Co at an interstitial site in ordered AlSb0.125As0.875 [#216] (atomically ordered alloy) was studied in HSE (remark: this charge state isn't settled), where its distance between Co and its nearest neighbor Al in the +1 charge state equals 2.55 Å.
Interstitial Co in Al2SbAs [P-4m2] (an ordered alloy) was studied in r2SCAN+rVV10, where its distance between Co and its nearest neighbor Al in the +1 charge state equals 2.65 Å.